Computed values

gas-phase Fe(CO)$_4$(OH$_2$) fragmentation yielding Fe(CO)$_4$ and H$_2$O
functional: B2GP-PLYP-D3(BJ)//ωB97X-D3(BJ)
remark: not checked against measurements; the double hybrid and the other functionals disagree; a ground state's spin is unsure; spin-contaminated
bond dissociation energy at 0 K: 1.53 eV

clean Si(001)-(2×1), reaction BH3(g) → BH2* + H* (dissociative adsorption) at neighbouring atoms of two dimers in one row (bare Si and bare Si), surface cell area 2.36 nm²
functional: rev-vdW-DF2//r2SCAN+rVV10
remark: r2SCAN+rVV10 missed its lab check on barriers; a higher saddle may lie on the way; the path was followed in a higher electronic state; the saddle covers only a later part of the step
activation barrier from the adsorbed state: 0.69 eV
transition state energy with respect to the isolated reactants: -1.26 eV
ΔE‡_rev: 0.41 eV

bare Cu(111), reaction [C5H7N2]* + Ru(tmm)(CO)3 → [C5H7N2]Ru(tmm)(CO)2* + CO (Ru(tmm)(CO)3 = tricarbonyl(trimethylenemethane)ruthenium) at a full inhibitor layer of 1,3-dimethylimidazol-2-ylidene (bound by IMe → C5H7N2* + ½ H2; 3.4 per nm²), less one molecule per cell,, 1.48 nm² cell, gas at 10 Pa
functional: transition-state theory on r2SCAN+rVV10
remark: not checked against measurements; from a constrained structure, not a true saddle; the final products' energy is unknown; with estimated vibrations
base-10 logarithm of the per-site net rate in s⁻¹ at 150 °C, assuming no competing reactions: -32.1
base-10 logarithm of the per-site net rate in s⁻¹ at 250 °C, assuming no competing reactions: -26.1
base-10 logarithm of the per-site net rate in s⁻¹ at 350 °C, assuming no competing reactions: -22.0

interstitial hydrogen close to the interface between Al$_2$O$_3$ and GaN(0001), a-Al$_2$O$_3$ on Ga-face GaN(0001), interface 1, 3.7 Å into the a-Al$_2$O$_3$, 1 O neighbours for q = +1, 2 Al for q = -1
functional: DFT-HSE06
remark: one site in one model; one charge is only metastable; its depth differs with its charge; this method missed its lab check
E$_t$ − E$_v$ (+1/0), GaN: 4.59 eV
E$_{CBM}$(GaN) − ε(+1/0): -1.38 eV
ε(+1/0) − E$_{VBM}$, a-Al$_2$O$_3$: 5.40 eV
E$_C$ − E$_t$ (+1/0, a-Al$_2$O$_3$): 0.03 eV